compound; space group; functional; result
Cu2ZnI4; Fmm2; r2SCAN; "density 5.300 g/cm³; mean distance to the nearest neighbour 2.615 Å; lattice constant a 8.583 Å; lattice constant b 8.585 Å; lattice constant c 11.91 Å; mean distance from the Zn site to its 4 nearest neighbours 2.632 Å"
AlGa3N2As2; R3m; r2SCAN; "density 5.152 g/cm³; mean distance to the nearest neighbour 2.076 Å; lattice constant a 3.593 Å; lattice constant c 35.80 Å; mean distance from the N site to its 4 nearest neighbours 2.087 Å"